DFT results

Formula	Space group	System	Theory	two-signed Seebeck coefficient S (T = 600 K) [μV/K]
Hg2W3MoSe6S2	P-3m1	temperature: 600, bands: hse06, doping: 19	Boltzmann transport in two models of scattering (r2SCAN's bands fitted to HSE06's, with spin-orbit coupling)	0.0